DFT (r2SCAN) run on Mg2GaAs (space group Cm) finished: spectral position of the reflectivity minimum = 490 nm, reflectivity at the dip wavelength = 39 %
DFT (r2SCAN) run on orthorhombic WIr2Pt (space group Ama2) finished: spectral position of the reflectivity minimum = 670 nm, reflectivity at the dip wavelength = 56 %
DFT (r2SCAN) run on orthorhombic Sr2MgPt2Al (space group Ibam) finished: spectral position of the reflectivity minimum = 410 nm, reflectivity at the dip wavelength = 36 %
DFT (r2SCAN) run on trigonal CaNi6B4 (space group P-3m1) finished: spectral position of the reflectivity minimum = 440 nm, reflectivity at the dip wavelength = 40 %
DFT (r2SCAN) run on cubic ZrTiMoPd (space group F-43m) finished: spectral position of the reflectivity minimum = 530 nm, reflectivity at the dip wavelength = 52 %
DFT (r2SCAN) run on tetragonal Ca3ScZn4 (space group P4/mmm) finished: spectral position of the reflectivity minimum = 600 nm, reflectivity at the dip wavelength = 45 %
r2SCAN+rVV10 run on orthorhombic GeNbS3 (space group Pnma) finished: spectral position of the reflectivity minimum = 420 nm, reflectivity at the dip wavelength = 19 %
r2SCAN+rVV10 run on monoclinic Y6InTe5 (space group C2/m) finished: spectral position of the reflectivity minimum = 400 nm, reflectivity at the dip wavelength = 22 %